silicon, V(Si), charge +1, spin 1/2, about D2d symmetry, nucleus: Si with 3 Si at 2.34 to 2.40 Å, with the most spin, mean of 4 alike
functional: HSE06 hybrid DFT
remark: the ground state is unsure; may not be the lowest state of this charge; not fully relaxed; not the lowest state that a search found
Voronoi spin population of the atom: 0.160 electrons
l = 0 projected spin population in the atom's PAW sphere: 0.013 electrons
p-orbital spin population in the atom's PAW sphere: 0.051 electrons
d-orbital spin population in the atom's PAW sphere: 0.001 electrons